## corundum (aluminium oxide), complex formed by fluorine substituting for oxygen and an aluminum vacancy defect, charge 0, spin 1, about C1 symmetry, nucleus: Al with 6 O at 1.84 to 2.00 Å, 1.87 Å from the atom with the most spin
r2SCAN on HSE06 geometries results
quadrupole coupling constant CQ(²⁷Al): -1.92 MHz
Voronoi spin population of the atom: -0.005 electrons

## wurtzite aluminium nitride (P6₃mc), complex formed by boron substituting for aluminum and an aluminum vacancy defect, charge 0, spin 3/2, about C1 symmetry, nucleus: Al with 4 N at 1.86 to 1.91 Å, 5.28 Å from the atom with the most spin
PBEsol on HSE06 geometries results
remark: the sign means little, as η is near 1
quadrupole coupling constant CQ(²⁷Al): -3.06 MHz